Calculated properties

ScNi2Zn (110) surface in P4/mmm, 4.4 Å thick film
functional: DFT-PBEsol
surface energy σ: 1.40 J/m²

CsNaCuP in P2_1/m, Sn substitutional on P (SnP), 1 in every 8 substituted
functional: r²SCANh
calculated gap between the highest occupied and lowest unoccupied levels: 0.636 eV
net μ_spin per cell: 1 μ_B
maximum local spin moment: 0.149 μ_B

ordered Cd0.625Zn0.375S0.875Se0.125 in P3m1, neutral Se-on-S antisite defect (SeS) (site 7 of 7), 48-atom cell, μ_i = μ_i(pure element)
functional: DFT-HSE06
remark: doubtful: it includes the strain energy of another functional's geometry
formation energy E_f: 0.10 eV

Sc3Zn2Ga in P4/mmm, (110) surface, 4.7 Å film
functional: r²SCAN+SOC
DOS within ~0.2 eV of E_F: 1.198 states/eV per atom

BaAgCuSeS in C2/m
functional: DFT-PBEsol
remark: doubtful
average high-frequency dielectric constant: 8.636
directionally averaged long-wavelength refractive index: 2.939

ordered Mg3In0.75Ga0.25 in P4/mmm, Al substitutional on Mg (AlMg) (site 4 of 5), 1 in every 48 substituted
functional: MS-B86bl
DOS within ~0.4 eV of E_F: 0.373 states/eV per atom

Pd2Au in I4/mmm, Cd substituting for Au, 1 in 9
functional: r²SCAN+SOC
DOS within ~0.4 eV of E_F: 1.047 states/eV per atom

La4AsTe3 (10-10) surface in R-3m, 3.8 Å thick film
functional: SG4
remark: doubtful: it includes the strain energy of another functional's geometry
surface energy σ: 0.93 J/m²

Ti5RhCo4 in P4/mmm
functional: WC
magnetic moment: 0.25 μB per atom

GaTaO4 in I4_1md, W substitutional on Ta (WTa), 1 in every 8 substituted
functional: r²SCAN+D3(BJ)
remark: doubtful: the result may have an error that comes from the set-up or the analysis
maximum local spin moment: 0.506 μ_B

CrI3, Mn substitutional on Cr (MnCr) in a sheet, 1 in every 8 substituted
functional: DFT-PBEsol
work function φ: 5.23 eV

Sr2Cu3Al6 (10-10) surface in P-62m, 6.7 Å thick film
functional: r²SCAN+D3(BJ)-ATM
surface energy σ: 1.08 J/m²

LaYAu4, (101) film, about 10 Å thick, with Ag for the outermost Au
functional: DFT-HSE06
calculated VBM–CBM gap: 0.00 eV

Pb2HgS3 (100) surface in C2/m, 12.0 Å thick film
functional: DFT-HSE06
nearest-neighbor distance averaged over all atoms: 2.602 Å
film thickness t from the outermost nuclear positions: 10.12 Å
min. internuclear distance: 2.460 Å

Sc4Zn (101) surface in I4/mmm, 9.6 Å thick film
functional: DFT-PBEsol
surface energy σ: 1.50 J/m²

Y4AlSe2 (010) surface in Cmcm, 13.2 Å thick film
functional: DFT-r2SCAN
DOS within ~0.2 eV of E_F: 0.853 states/eV per atom

CsRb3OBr2 in Immm
functional: DFT-PBEsol
volume per atom: 37.8 Å³/atom

Ga2SiS in I-42d
functional: PBEsol+D3(BJ)
calculated maximum bandgap in the neighbourhood of the Fermi energy: 1.339 eV
calculated gap between the highest occupied and lowest unoccupied levels: 1.339 eV

HgPH3 in P2_1/m
functional: r²SCAN+rVV10
average spacing between adjacent layers: 4.560 Å

BaPtZnIn (11-20) surface in R3m, 4.5 Å thick film
functional: DFT-HSE06
DOS within ~0.2 eV of E_F: 0.633 states/eV per atom

Ni3Au3Te8 in R-3m, Bi substitutional on Au (BiAu) (6-fold site), 1 in every 6 substituted
functional: DFT-r2SCAN
a: 7.842 Å
lattice constant c: 20.29 Å
average bond length at the dopant site (6 nearest neighbors): 3.086 Å
relative change in volume per atom: 2.607 %

Cu5Ge (100) surface in Cmmm, 3.6 Å thick film
functional: HISS
remark: doubtful: it includes the strain energy of another functional's geometry
surface energy σ: 1.30 J/m²

hexagonal W2N3, two-dimensional structure, 2 ML
functional: HSE06+D3(BJ)
work function φ: 7.45 eV

TiNbAlC in P-3m1, Hf substitutional on Ti (HfTi), doped with 25% hafnium
functional: DFT-r2SCAN
a: 3.104 Å
lattice constant c: 13.93 Å
average bond length at the dopant site (3 nearest neighbors): 2.226 Å
relative change in volume per atom: 2.203 %

PtNi2Cu3 in P-6m2
functional: SevenNet-0 (machine-learned potential)
second-order elastic constant C44: 38.50 GPa
Poisson's ratio from the Hill-averaged bulk and shear moduli: 0.382
longitudinal sound velocity v_l (polycrystalline): 4.519 km s⁻¹
polycrystalline transverse sound velocity: 1.975 km s⁻¹
elastic-constant Debye temperature T_D: 287.8 K

Ir2In3, (0001) film, about 11 Å thick, with Cd for the outermost In
functional: DFT-r2SCAN
DOS within ~0.2 eV of E_F: 0.420 states/eV per atom

Fe2CoPdNi2 in C2/m, (100) surface, 15.1 Å film
functional: DFT-r2SCAN
surface energy σ: 2.07 J/m²

V5GaAl2, (100)-oriented film, approximately 9 Å in thickness, {110}-oriented in the parent tetragonal frame, zinc in place of the outermost aluminum
functional: DFT-PBEsol
work function φ: 4.44 eV

MoCo5 (10-10) surface in P-62m, 3.8 Å thick film
functional: DFT-r2SCAN
magnetic moment: 1.69 μB per atom

CaCd3O2S2 in Pmm2
functional: DFT-HSE06
volume per atom: 17.9 Å³/atom

Y2Pt3ZnGa4 in C222
functional: MS-PBEl
DOS within ~0.4 eV of E_F: 0.488 states/eV per atom

delafossite YCuO2 in R-3m, Nb substituting for Cu, 25% Nb
functional: MS1
net μ_spin per cell: 2 μ_B